hydroxylated low-cristobalite SiO2(101) with 4.9 non-geminal silanols per nm², etch step (*O)3Si(OH) + HF(g) → (*O)2SiF(OH) + *OH (HF breaking the Si-O back bond), 1.63 nm^2 surface supercell by rev-vdW-DF2//r2SCAN+rVV10 (remark: r2SCAN+rVV10 missed its lab check on barriers; a higher saddle may lie on the way) → intrinsic barrier from the adsorbed state 1.33 eV, transition-state energy vs. reactants at infinite separation 0.68 eV, E_b,rev 0.43 eV
a-WO3 surface (4.1 OH nm⁻²) representing the native oxide of tungsten, reaction Ru(EtCp)2 → Ru(EtCp)* + EtCp* (Ru(EtCp)2 = bis(ethylcyclopentadienyl)ruthenium), simulation cell cross-section 1.46 nm² by rev-vdW-DF2//r2SCAN+rVV10 (remark: r2SCAN+rVV10 missed its lab check on barriers; a higher saddle may lie on the way; one patch of a glass that a learned potential made; the saddle covers only part of the step) → transition-state energy relative to the adsorbed state 2.65 eV, E_TS − E(separated reactants) 1.68 eV
F-terminated wurtzite ZnO(10-10) with 11.9 F/nm², ligand transfer F* + AlH(CH3)2 → H* + AlF(CH3)2, which hands H to a top Zn atom (originally bonded to 4 F and 1 O), 1.34 nm^2 surface supercell by HSE06-D3(BJ)//r2SCAN+rVV10 (remark: r2SCAN+rVV10 missed its lab check on barriers; a lower path may exist; the surface is metastable, as it has a lower form) → intrinsic barrier from the adsorbed state 0.57 eV, transition-state energy vs. reactants at infinite separation -1.50 eV, activation energy of the reverse reaction, measured from the adsorbed products 1.10 eV, overall barrier including desorption (largest rise from any state to a later one) 1.87 eV
a-Al2O3 (7.2 OH/nm²), reaction O-H* + HfCp(OMe)3 → O-Hf(C5H5)(OMe)2* + MeOH (HfCp(OMe)3 = (cyclopentadienyl)trimethoxohafnium), simulation cell cross-section 1.11 nm² by ωB97M-V//r2SCAN+rVV10 (remark: r2SCAN+rVV10 missed its lab check on barriers; a lower path may exist; one patch of a glass that a learned potential made; the slab has a lower form) → transition-state energy relative to the adsorbed state 0.32 eV, E_TS − E(separated reactants) -1.79 eV